First-principles data

formula & case & theory & remark & result \\
\hline
amorphous multicomponent oxide with In, Ga and Zn cations in a mole ratio of 5:1:6 & O atom (bonded to 2 In and 2 Zn; 2.86 Å from the defect) at an O vacancy holding two H (charge +2; as one H on metal and a hydroxyl; the missing O was bonded to 4 Zn; nearest metals Zn at 1.9 Å, Zn at 1.9 Å, Zn at 2.0 Å, Zn at 2.0 Å and Ga at 3.6 Å) & r²SCAN & such values missed their lab check; a learned potential made the glass; the sign means little, as η is near 1 & ¹⁷O C_Q 4.25 MHz; η (EFG) 0.99 \\
amorphous InGaO_x (In/Ga = 1/2) & O atom (bonded to 1 In and 2 Ga at 1.86 to 2.13 Å), no defects, quench #3 & LAK on r2SCAN geometries & such values missed their lab check; a learned potential made the glass & ¹⁷O C_Q 2.10 MHz \\
amorphous InZnO_x (In/Zn = 2/1) & O atom (bonded to 3 In and 1 Zn; 2.81 Å from the defect) at interstitial H (charge -1; as H on metal; nearest metals In at 1.9 Å, In at 2.0 Å, Zn at 2.9 Å, In at 3.1 Å and In at 3.1 Å) & r²SCAN & such values missed their lab check; a learned potential made the glass; usually not the lowest form at this charge & ¹⁷O C_Q -2.02 MHz; η (EFG) 0.61 \\
amorphous InZnO_x (In/Zn = 1/5) & O atom (bonded to 2 In and 2 Zn; 3.25 Å from the defect) at an O vacancy (charge 0; the missing O was bonded to 1 In and 3 Zn; nearest metals Zn at 1.7 Å, Zn at 1.7 Å, Zn at 1.7 Å, In at 2.5 Å and In at 3.4 Å) & HSE06 on r2SCAN geometries & such values missed their lab check; a learned potential made the glass; the sign means little, as η is near 1 & ¹⁷O C_Q -1.78 MHz \\
amorphous In-Zn oxide (In:Zn = 1:2) & O atom (bonded to 2 In and 2 Zn; 3.29 Å from the defect) at interstitial H (charge +1; as a hydroxyl; nearest metals Zn at 2.4 Å, Zn at 2.5 Å, In at 2.7 Å, In at 2.7 Å and Zn at 3.0 Å) & LAK on r2SCAN geometries & such values missed their lab check; a learned potential made the glass & ¹⁷O C_Q -1.74 MHz \\
amorphous InZnO_x (In/Zn = 5/1) & O atom (bonded to 3 In; 3.10 Å from the defect) at two interstitial H from a split H2 (charge 0; as one H on metal and a hydroxyl; the metals nearest to either H are In at 1.8 Å, Zn at 2.3 Å, In at 2.6 Å, In at 2.8 Å and In at 3.2 Å) & HSE06 on r2SCAN geometries & such values missed their lab check; a learned potential made the glass & ¹⁷O C_Q 5.50 MHz \\
amorphous In-Zn oxide (In:Zn = 1:3) & O atom (bonded to 1 In and 3 Zn; 2.76 Å from the defect) at two interstitial H from a split H2 (charge 0; as one H on metal and a hydroxyl; the metals nearest to either H are Zn at 1.6 Å, Zn at 1.7 Å, Zn at 2.5 Å, Zn at 2.5 Å and In at 2.7 Å) & HSE06 on r2SCAN geometries & such values missed their lab check; a learned potential made the glass; includes a lasting rearrangement of the glass & ¹⁷O C_Q 3.67 MHz \\
amorphous Ga-Zn oxide (Ga:Zn = 2:1) & O atom (bonded to 2 Ga and 1 Zn; 2.75 Å from the defect) at an O vacancy (charge 0; the missing O was bonded to 2 Ga and 1 Zn; nearest metals Ga at 1.5 Å, Ga at 1.6 Å, Zn at 1.6 Å, Zn at 3.7 Å and Ga at 3.8 Å) & HSE06 on r2SCAN geometries & such values missed their lab check; a learned potential made the glass & ¹⁷O C_Q 5.47 MHz \\
amorphous InGaO_x (In/Ga = 2/1) & O atom (neighbours In at 2.12 Å (which has 5 O), In at 2.13 Å (5 O), Ga at 2.20 Å (5 O), In at 2.38 Å (6 O); 2.22 Å from the defect) at an O vacancy (charge +2; the missing O was bonded to 4 In; nearest metals In at 2.2 Å, In at 2.3 Å, In at 2.3 Å, In at 2.5 Å and In at 3.6 Å) & HSE06 on r2SCAN geometries & such values missed their lab check; a learned potential made the glass & ¹⁷O C_Q -3.07 MHz; η (EFG) 0.48 \\
amorphous multicomponent oxide with In, Ga and Zn cations in a mole ratio of 3:2:1 & O atom (neighbours Zn at 1.98 Å (which has 4 O), In at 2.11 Å (5 O), In at 2.24 Å (5 O), In at 2.26 Å (5 O); 2.55 Å from the defect) at an O vacancy holding one H (charge -1; as H on metal; the missing O was bonded to 1 In, 1 Ga and 2 Zn; nearest metals Ga at 1.8 Å, Zn at 2.1 Å, In at 2.4 Å, Zn at 2.7 Å and Ga at 3.2 Å) & HSE06 on r2SCAN geometries & such values missed their lab check; a learned potential made the glass; it may ionize in a larger cell; metals trap two of the electrons, and in HSE06 such forms are almost never as stable as charge +1 & ¹⁷O C_Q -2.62 MHz; η (EFG) 0.59 \\
amorphous InGaO_x (In/Ga = 1/1) & O atom (bonded to 2 In and 1 Ga; 3.34 Å from the defect) at interstitial H (charge +1; as a hydroxyl; nearest metals In at 2.7 Å, In at 2.7 Å, In at 2.8 Å, Ga at 3.0 Å and Ga at 3.4 Å) & LAK on r2SCAN geometries & such values missed their lab check; a learned potential made the glass; the sign means little, as η is near 1 & ¹⁷O C_Q 4.15 MHz \\
amorphous GaZnO_x (Ga/Zn = 1/5) & O atom (bonded to 1 Ga and 2 Zn; 2.98 Å from the defect) at interstitial H (charge -1; as a hydroxyl; nearest metals Ga at 2.2 Å, Ga at 2.5 Å, Zn at 2.6 Å, Zn at 2.6 Å and Zn at 2.9 Å) & LAK on r2SCAN geometries & such values missed their lab check; a learned potential made the glass; it may ionize in a larger cell; metals trap two of the electrons, and in HSE06 such forms are almost never as stable as charge +1 & ¹⁷O C_Q 4.96 MHz \\